DFT results

Pd2AlSn4 [R-3m, #166]; r²SCAN; electric field gradient Vzz at Pd: 0.25 ×10²¹ V/m²; ηQ(Pd): 0.00; size of the Pd NMR quadrupolar coupling CQ: 3.98 MHz; highest Pd NQR frequency: 1.19 MHz; electric field gradient Vzz at Al: -3.29 ×10²¹ V/m²; ηQ(Al): 0.00
Hg2SiSe4 [I-4]; r2SCAN+rVV10; V/N: 26 Å^3/atom
NaSrTbCl6 [P-31c, #163]; r2SCAN+rVV10; size of the Sr NMR quadrupolar coupling CQ: 5.08 MHz; highest Sr NQR frequency: 0.847 MHz; electric field gradient Vzz at Cl: 4.12 ×10²¹ V/m²; ηQ(Cl): 0.81; size of the Cl NMR quadrupolar coupling CQ: 8.15 MHz; highest Cl NQR frequency: 4.50 MHz
(NH4)3Zr2(SO4)F9·2H2O [C2/m, #12]; r2SCAN+rVV10; electric field gradient Vzz at Zr: -4.77 ×10²¹ V/m²; ηQ(Zr): 0.64; size of the Zr NMR quadrupolar coupling CQ: 20.3 MHz; highest Zr NQR frequency: 5.71 MHz; electric field gradient Vzz at S: 0.64 ×10²¹ V/m²; ηQ(S): 0.63